Simulation summary

Calculations on TlBi2PuO8 (C2/m, no. 12) with r2SCAN meta-GGA yield a number of electrons in occupied 6p states per Bi atom of 1.2, an occupied Bi 6p band center relative to the valence band maximum of -4.25 eV, a number of electrons in occupied 6d states per Pu atom of 1.6, an occupied Pu 6d band center relative to the valence band maximum of -4.40 eV, a number of electrons in occupied 5f states per Pu atom of 4.8 and an occupied Pu 5f band center relative to the valence band maximum of -2.66 eV.